DFT results

GGA-PBEsol gives SrZnIn2Sn(100) (#107) (film thickness 7.1 Å) (remark: doubtful) a N(E) within ~0.2 eV of EF of 0.467 states/eV per atom.

MACE-MPA-0 (machine-learned potential) predicts that Al3InGe4O14 (#166) (remark: doubtful: the cell and its end members may not have kept one structure) has a mixing enthalpy with respect to Fd-3m In2Ge2O7 and Fd-3m Al2Ge2O7 of 4.850 meV per atom.

MACE-MPA-0 (machine-learned potential) predicts that Ba2Sr2IrS6 (#155) has an E_form of -1.5 eV/atom.

GGA-PBEsol gives Ba3SrTaNbO9 (P3m1) an E_form of -3.1 eV/atom.

r²SCAN predicts that a neutral S vacancy defect (v_S) (site 2 of 5) in CdZn5S5Se (#8) (36-site supercell) has a computed largest spacing between adjacent energy levels near the Fermi level of 2.026 eV and a computed HOMO-LUMO energy gap ΔEHL of 2.026 eV.

r²SCAN gives Au substituting for Pt (next to 4 Ge, 3 Pd and 3 Pt) in PdPt2NiGe2 (P3m1) (1 in 12) an energy of substitution of 1.0 eV.

optB88-vdW gives a neutral S vacancy defect (v_S) (site 4 of 4) in TaMoS4 (#1) (36-atom supercell, referenced to the pure elements) (remark: doubtful: it includes the strain energy of another functional's geometry) an energy of formation of 3.2 eV.

OFR2 gives W substituting for Mg in MgCN2 (R-3m) (1 in 13) a total magnetic moment per cell of 1.998 Bohr magnetons and a maximum local spin moment of 1.558 Bohr magnetons.

PET-OMat-S (machine-learned potential) predicts that Pd3NiZn2 (Cmmm) (remark: without LO-TO splitting) has an ω_max(Γ) of 217 1/cm.

r²SCAN gives IrRhCo2 (#119) an E_form of 0.0 eV/atom.

AM05 gives Si replacing As (Si_As) (site 2 of 2) in B5P2As2Sb (#160) (substituted fraction x = 1/6) (remark: doubtful: it includes the strain energy of another functional's geometry) an energy of substitution of 0.6 eV.

GGA-PBEsol gives Fe replacing Cu (Fe_Cu) in NbPd6Cu (#123) (substituted fraction x = 1/4) a N(E) within ~0.4 eV of EF of 0.710 states/eV per atom, a spin polarization around the Fermi energy of -4.28 %, a total magnetic moment per cell of 4.155 Bohr magnetons and a maximum local spin moment of 3.379 Bohr magnetons.

GGA-PBEsol predicts that Mn2ZrWO8 (#65) (remark: not the ground state) has a magnetic moment per atom of 0.7 Bohr magnetons per atom.

HSE gives cobaltous chromate(110) (#63) (film thickness 4.5 Å) a computed energy gap of 3.1 eV.

GGA-PBEsol predicts that Pd replacing Cu (Pd_Cu) in chalcopyrite CuBSe2 (dopant: Pd, 6.25%) has a total magnetic moment per cell of 0.953 Bohr magnetons and a maximum local spin moment of 0.315 Bohr magnetons.

r²SCAN predicts that Cu2HgSiS2Se2 (C2) has a length of lattice vector a of 11.89 Å, a unit-cell edge length b of 5.608 Å and a cell length c of 5.615 Å.

PET-MAD-S 1.6 (machine-learned potential) predicts that Lu substituting for Sc in ScNi2Cu4 (I4/mmm) (1 in 4) has an energy of substitution of -0.1 eV.

r²SCAN gives a neutral Zn vacancy in MgZnAl4O8 (R3m) (56-atom cell) a total magnetic moment per cell of 2 Bohr magnetons and a maximum local spin moment of 0.237 Bohr magnetons.

HSEsol gives Mg2Pt (#140) a N(E) within ~0.4 eV of EF of 0.259 states/eV per atom.

GGA-PBEsol predicts that a thin film exposing the (001) face of HfZrCuSi4 (ca. 7 Å thick, in the ordered crystal's own setting, outermost Cu sites occupied by Ag) has a N(E) within ~0.2 eV of EF of 0.408 states/eV per atom.

DFT-LDA gives a neutral W vacancy in V2WSi6 (C222) (36-atom cell) a N(E) within ~0.4 eV of EF of 0.410 states/eV per atom.

PBEsol+D3 predicts that beta-gallium sesquiselenide (#9) has a computed largest spacing between adjacent energy levels near the Fermi level of 1.142 eV and a computed HOMO-LUMO energy gap ΔEHL of 1.142 eV. Measurements on it find a band gap of 2.04 eV (β, 77 K, indirect, electroabsorption).

HSE predicts that a neutral P vacancy defect (v_P) in Ca3As2P (#189) (36-site supercell) (remark: doubtful: a missing or small moment may come from starting with too little spin, or none) has a computed largest spacing between adjacent energy levels near the Fermi level of 0.397 eV and a computed HOMO-LUMO energy gap ΔEHL of 0.000 eV.

HSE predicts that LaNiO6I (#149) has a cell volume per atom of 13 A^3/atom.